Computed values

Q: What does r2SCAN-L give for cubic double perovskite Ba$_{2}$BiTaO$_{6}$?
A: The volume is 16.0 Å3/atom.

Q: What does DFT (r2SCAN) give for tetragonal CuGa$_{2}$AsSe$_{2}$ (I$\bar{4}$m2)?
A: The lowest Γ-point phonon frequency excluding acoustic modes (imaginary reported as negative) is 60.20 cm⁻¹, the mean κ$_{lat}$ (T = 300 K) is 9.928 W/m·K, the lattice thermal conductivity κ$_{⊥}$ (normal to c) at room temperature is 11.32 W/m·K and the mean κ$_{lat}$ of the monoisotopic crystal at room temperature is 10.07 W/m·K.

Q: What does DFT (PBEsol) give for tetragonal Mo$_{2}$Ru$_{3}$RhSi$_{2}$ (I4mm)?
A: The ΔE$_{f}$ is -0.45 eV/atom.

Task: estimate the PBEsol+SOC result for orthorhombic Co$_{4}$AlIn$_{2}$Ge (Pmmm).
Answer: near-Fermi-level density of states (DOS, window half-width ≈ 0.2 eV) 0.529 states/eV per atom, largest on-site spin moment 0.585 Bohr magnetons and maximum absolute m$_{orb}$ over all atomic sites 0.036 Bohr magnetons

Q: What does PET-OMat-S (machine-learned potential) give for monoclinic Sr$_{2}$CaSnTe$_{4}$ (P2/m)?
A: The lowest Γ-point phonon frequency excluding acoustic modes (imaginary reported as negative) is 43.06 cm⁻¹, the mean κ$_{lat}$ (T = 300 K) is 2.281 W/m·K and the mean κ$_{lat}$ of the monoisotopic crystal at room temperature is 2.306 W/m·K.

Task: estimate the HSE03+SOC result for tetragonal Ti$_{2}$WIn (P4/mmm) (under uniaxial strain of +3% in the [110] direction, other dimensions fixed).
Answer: near-Fermi-level density of states (DOS, window half-width ≈ 0.2 eV) 0.499 states/eV per atom, ⟨v$_{F}$⟩ 3.920 10⁵ m/s, energy relative to the unstrained structure 12.59 meV atom⁻¹ and σ (uniaxial, tension positive) 7.503 GPa

Task: estimate the DFT (r2SCAN) result for zinc telluride (ZnTe) (uniaxial [111] strain of +0.8%).
Answer: lowest Γ-point phonon frequency excluding acoustic modes (imaginary reported as negative) 173.4 cm⁻¹, orientationally averaged electronic relative permittivity ε$_{r}$,∞ 7.858 and long-wavelength index of refraction (isotropic average) 2.803
In experiments on unstrained ZnTe (F-43m), the electronic permittivity is 7.28 (300 K). In experiments on unstrained ZnTe (zincblende, F-43m), the refractive index is 2.7 (300 K).

Q: What does WC give for MgLaZnIn2 (I4mm)?
A: The near-Fermi-level density of states (DOS, window half-width ≈ 0.2 eV) is 0.268 states/eV per atom.

Task: estimate the r2SCAN+D3(BJ) result for rhombohedral Sr$_{2}$CuZn (R3m) (remark: without LO-TO splitting).
Answer: top zone-centre optical mode 174 cm⁻¹

Task: estimate the DFT (PBEsol) result for InAlN2 (P3m1).
Answer: lowest Γ-point phonon frequency excluding acoustic modes (imaginary reported as negative) 142.6 cm⁻¹, mean κ$_{lat}$ (T = 300 K) 86.41 W/m·K, lattice thermal conductivity κ$_{⊥}$ (normal to c) at room temperature 94.49 W/m·K, c-axis lattice thermal conductivity at room temperature 70.24 W/m·K and mean κ$_{lat}$ of the monoisotopic crystal at room temperature 87.28 W/m·K

Task: estimate the revTPSS result for TiV2MoSe6 (R3) (remark: doubtful).
Answer: net magnetic moment μ 0.22 μB/atom

Task: estimate the DFT (r2SCAN) result for Rb4AgH5 (R-3m) (on the lattice of Rb4KH5).
Answer: calculated energy gap 1.31 eV

Q: What does hybrid DFT (HSE06) give for rhombohedral Rb$_{3}$Al$_{2}$GaBi$_{3}$H$_{3}$ (R3) (remark: without LO-TO splitting)?
A: The top zone-centre optical mode is 1604 cm⁻¹.

Task: estimate the DFT (PBEsol) result for hexagonal AlCu (P6/mmm) (uniaxial [1$\bar{1}$00] strain of -2.4%) (remark: doubtful: the k-mesh, or the interpolation on it, may be too coarse; without LO-TO splitting).
Answer: top zone-centre optical mode 361 cm⁻¹

Task: estimate the hybrid DFT (HSE06) result for monoclinic Zr$_{4}$Sc$_{2}$C$_{3}$ (C2/m).
Answer: lowest Γ-point phonon frequency excluding acoustic modes (imaginary reported as negative) 154.8 cm⁻¹

Q: What does DFT (r2SCAN) give for tetragonal ZrTiClF$_{5}$ (I4mm) (remark: not the ground state)?
A: The volume is 19.0 Å3/atom.

Q: What does DFT (PBEsol) give for triclinic ordered Mg$_{0.5}$Cd$_{0.5}$Se$_{0.5}$S$_{0.5}$ (P1)?
A: The G$_{VRH}$ is 15.51 GPa, the Young's modulus (Voigt–Reuss–Hill average) is 42.29 GPa, the frequency of the highest optical mode at Γ in the computed cell is 351.3 cm⁻¹, the mixing energy relative to MgCdS$_{2}$ and MgCdSe$_{2}$ in the P1 structure is -3.453 meV atom⁻¹, the Poisson's ratio ν$_{H}$ in the Hill approximation is 0.363 and the longitudinal wave velocity of the polycrystalline aggregate is 4.150 km s⁻¹.

Q: What does SevenNet-0 (machine-learned potential) give for orthorhombic Hf$_{2}$AuNi (Amm2)?
A: The ΔE$_{f}$ is -0.49 eV/atom.

Q: What does HISS give for trigonal Al$_{2}$C (P$\bar{3}$m1)?
A: The calculated energy gap is 0.00 eV.

Q: What does DFT (r2SCAN) give for TaRh4Al5 (P4/mmm) (on the lattice of TaNi4Al5)?
A: The phonon-limited in-plane resistivity ρ$_{ab}$ at room temperature is 8.579 μΩ cm, the c-axis electron-phonon resistivity at room temperature is 11.45 μΩ cm, the electron-phonon coupling parameter is 0.176 and the electronic mean free path at room temperature is 26.07 nm.

Q: What does DFT (r2SCAN) give for orthorhombic TiWCN (Pmn2$_{1}$)?
A: The near-Fermi-level density of states (DOS, window half-width ≈ 0.2 eV) is 0.746 states/eV per atom.

Q: What does hybrid DFT (HSE06) give for monoclinic Ba$_{2}$In$_{3}$Sn (Cm) (with the lattice vectors of Sr$_{2}$In$_{3}$Sn)?
A: The near-Fermi-level density of states (DOS, window half-width ≈ 0.2 eV) is 0.337 states/eV per atom.

Q: What does r2SCAN0 give for monoclinic cesium hydrogen sulfide (CsHS) (P2$_{1}$/m)?
A: The calculated energy gap is 5.20 eV.

Q: What does DFT-LDA give for tetragonal LaAu$_{4}$ (I4/mmm)?
A: The calculated energy gap is 0.00 eV.